DFT (PBEsol) gives ordered AlP0.5As0.5 (R-3m) (remark: without LO-TO splitting) a highest-frequency Γ mode without LO–TO splitting of 324 cm^-1.

DFT (PBEsol) predicts that ordered Mg0.5Zn0.5O (P4/mmm) (+2.4% biaxial strain in the (110) plane) has a strain component in the direction normal to (110) of -1.960 %.